DFT results

(11-20)-oriented KZnP surface (P63/mmc, No. 194), 8.1 Å thick layer / HSE06 / ionization energy: 4.17 eV
gallium tantalate (GaTaO4) (C2/m, No. 12), (110) face, 7.2 Å thick layer / HSE06 / ionization energy: 8.14 eV
Sr2SeBr2, Cl(Br) center in a sheet, sublattice concentration 1/14 / r²SCAN+D3(BJ) (remark: doubtful) / ionization energy: 7.03 eV
ZrTi2SnSe8, 2D sheet / HSE06 / ionization energy: 6.07 eV
GeSi3 (Pmmn), (001) surface, 21.9 Å film, hydrogen-capped / SCAN / ionization energy: 4.87 eV
(010)-oriented HgZnS2 surface (Cm, No. 8), 5.9 Å thick layer / PBEsol / ionization energy: 5.77 eV
(11-20)-oriented Cd3HgTe4 surface (P3m1, No. 156), 4.6 Å thick layer / r2SCAN / ionization energy: 5.68 eV
Pb2SSe (Pmn21), (100) surface, 4.3 Å film / r2SCAN / ionization energy: 4.96 eV
(110)-oriented SrCaO2 surface (P4/mmm, No. 123), 17.4 Å thick layer / PBEsol / ionization energy: 3.67 eV
Cs2BaCd2Te4 (C2/m), (010) surface, 4.7 Å film / PBEsol+D3(BJ) / ionization energy: 3.93 eV
orange mercuric iodide (I41/amd, No. 141), 2D sheet, thickness of 2 layers / PBEsol+D3(BJ) / ionization energy: 6.21 eV
(101)-oriented YGeS surface (P4/nmm, No. 129), 6.9 Å thick layer / LDA / ionization energy: 5.14 eV